La/Ga co-doped SrTiO3 perovskite (4 La replacing Sr and 4 Ga replacing Ti per 8 f.u.) (one SQS supercell, lattice and ions fully relaxed) was studied in HSE06 on r2SCAN+rVV10 geometries (remark: not checked against measurements), where its total energy minus the combined energy of 0.5 SrTiO3 and 0.5 LaGaO3, each in the perovskite structure equals 21.4 meV per formula unit.